{"formula": "NaAgCu2F8", "sg": "I-4, no. 82", "xc": "r2SCAN shifted to the HSE06 gap", "refractive index at a wavelength of 589 nm": 1.04}
{"formula": "MnNBr3", "sg": "C2/m, no. 12", "xc": "r2SCAN+U+rVV10 shifted to the HSE06 gap", "refractive index at a wavelength of 589 nm": 1.92}
{"formula": "C34H22S4", "sg": "C2/m, no. 12", "xc": "r2SCAN+rVV10 shifted to the HSE06 gap", "refractive index at a wavelength of 589 nm": 1.67}
{"formula": "Na3Co2PdO6", "sg": "C2, no. 5", "xc": "r2SCAN+U shifted to the HSE06 gap", "refractive index along c* at a wavelength of 589 nm": 2.23, "589 nm refractive index along an indicatrix axis inclined at 4° to a": 2.70, "refractive index at 589 nm nearly normal to the ac plane": 2.70}
{"formula": "C9H8N3O5SV", "sg": "P2_1/m, no. 11", "xc": "r2SCAN+rVV10 shifted to the HSE06 gap", "refractive index at a wavelength of 589 nm": 2.45}
{"formula": "K(O2)4", "sg": "P1, no. 1", "xc": "r2SCAN+rVV10 shifted to the HSE06 gap", "refractive index at a wavelength of 589 nm": 1.03}
{"formula": "LiHgZn2F8", "sg": "Cmmm, no. 65", "xc": "r2SCAN shifted to the HSE06 gap", "refractive index at a wavelength of 589 nm": 2.15}
{"formula": "Li4GaIrO6", "sg": "C2, no. 5", "xc": "r2SCAN shifted to the HSE06 gap", "refractive index at a wavelength of 589 nm": 1.07}
{"formula": "SrZnF5", "sg": "C2/c, no. 15", "xc": "r2SCAN shifted to the HSE06 gap", "refractive index at a wavelength of 589 nm": 2.15}
{"formula": "SrCrN2", "sg": "P2_1/c, no. 14", "xc": "r2SCAN shifted to the HSE06 gap", "refractive index at a wavelength of 589 nm": 2.57}
{"formula": "BiSc2OsO8", "sg": "Cmmm, no. 65", "xc": "r2SCAN shifted to the HSE06 gap", "refractive index at a wavelength of 589 nm": 3.09}
{"formula": "KCa2CeBr8", "sg": "P2/m, no. 10", "xc": "r2SCAN+U shifted to the HSE06 gap", "n (λ = 589 nm, E at 36° to c)": 1.65, "589 nm refractive index along an indicatrix axis inclined at 37° to a": 1.67, "n (E ∥ b, λ = 589 nm)": 1.67}